First-principles data

We ran HSE06-D3(BJ)//r2SCAN+rVV10 on a neutral Ge atom on Si's site in clean Si(001)-2×1, with its top layer of Sb (2.36 nm² cell) (remark: r2SCAN+rVV10 missed its lab check) and found that its ΔE_seg (L9 → L2), <0 favourable is -0.05 eV, its energy change on moving the atom from the ninth to the third layer, between dimer rows is -0.03 eV, its energy of the atom in the fourth layer between the dimer rows relative to the ninth layer is -0.04 eV, its segregation energy from layer 9 to layer 4 (beneath a dimer row), negative if favorable is 0.03 eV and its segregation energy from the ninth to the sixth atomic layer, negative if favourable is 0.00 eV. When a neutral Sn atom on Si's site in clean Si(001)-2×1, with its top layer of Ge (2.36 nm² cell) is calculated with r2SCAN+rVV10 (remark: this method missed its lab check), the ΔE_seg (L9 → L2), <0 favourable is -0.37 eV, the energy change on moving the atom from the ninth to the third layer, between dimer rows is -0.27 eV, the third-layer segregation energy under a dimer row, referenced to the ninth layer, negative if favourable is -0.18 eV, the energy of the atom in the fourth layer between the dimer rows relative to the ninth layer is -0.20 eV, the segregation energy from layer 9 to layer 4 (beneath a dimer row), negative if favorable is 0.05 eV and the segregation energy from the ninth to the sixth atomic layer, negative if favourable is -0.02 eV. When a neutral N atom on Si's site in clean Si(001)-2×1 (2.36 nm² cell) is calculated with HSE06-D3(BJ)//r2SCAN+rVV10 (remark: r2SCAN+rVV10 missed its lab check; includes a rearrangement of the surface; its electronic state is in doubt; the dopant has lost some of that site's bonds), the ΔE_seg (L9 → L2), <0 favourable is -0.88 eV.